Computed values

DD-PBE0 on HSE06 geometries run on m-zirconium oxide, carbon substituting for oxygen complexed with silicon substituting for zirconium, charge +3, spin 1/2, on the O site with 3 Zr at a mean 2.09 Å, about C1 symmetry, nucleus: Zr with 7 O at 2.03 to 2.35 Å, 3.37 Å from the atom with the most spin (remark: the isotropic part lacks core polarization) finished: ⁹¹Zr anisotropic hyperfine coupling constant b (A∥ = a + 2b) = -1.07 MHz